DFT results

- monoclinic ordered Sc3AsTe1.5Se0.5 (space group C2/m, no. 12): DFT-r2SCAN unscreened Drude plasma energy 3.01 eV, lowest bare plasma energy over all polarisations 2.16 eV, lowest plasmon energy 17.17 eV, absorptance averaged over the solar spectrum in the opaque limit 60 %, daylight transmittance of a 10 nm film 52 %, energy width ΔE of the hyperbolic window 0.46 eV